Simulation summary

Rh$_2$TeO$_6$ (space group P4$_2$/mnm)
functional: DFT (r2SCAN)
density: 7.27 g/cc

BaCuPuSe4 (space group P21/m)
functional: r2SCAN+rVV10
cell volume per atom: 25.2 A^3/atom

YF$_3$ (yttrium trifluoride) (space group Pm-3m)
functional: DFT (r2SCAN)
average Bader charge of Y: 2.43 e
average Bader charge of F: -0.81 e

SmCoSi (space group P4/nmm)
functional: DFT (r2SCAN)
density of states at the Fermi level: 0.35 per eV per atom